Calculated properties

SnSi₅C₆ (P3m1, trigonal); MACE-MPA-0+D3(BJ) (machine-learned potential); compression modulus: 207 GPa
Cu₆AgCo (P4/mmm, tetragonal); EAM (force field); compression modulus: 115 GPa
NiPtGeSi (Pm, monoclinic); MACE-MPA-0 (machine-learned potential); compression modulus: 152 GPa
BiSnCuCo (P3m1, trigonal); PET-OMat-S (machine-learned potential); compression modulus: 81 GPa
NbTaN₂ (Pmm2, orthorhombic); PET-OMAD-S (machine-learned potential); compression modulus: 306 GPa
HfS2 (Fd-3m); DFT-r2SCAN; compression modulus: 49 GPa; vs observed: HfS2 (P-3m1): bulk modulus = 31.9 GPa
InN (P-6m2); GFN1-xTB (tight binding) (remark: doubtful: the cell is unstable against strain in DFT); compression modulus: 105 GPa; vs observed: InN (wurtzite, P63mc): bulk modulus = 126 GPa
Al₂FeB₆ (C2/m, monoclinic); MACE-MPA-0 (machine-learned potential); compression modulus: 245 GPa
CuMgO₂ (Cm, monoclinic); MACE-MPA-0 (machine-learned potential); compression modulus: 121 GPa
SiGe (P6₃/mmc, hexagonal); GFN1-xTB (tight binding); compression modulus: 105 GPa
Sc₄ZnMgO₈ (F-43m, cubic); rigid-ion Morse (force field); compression modulus: 163 GPa
AlGaIn₂O₆ (R3, rhombohedral); DFT-PBEsol; compression modulus: 194 GPa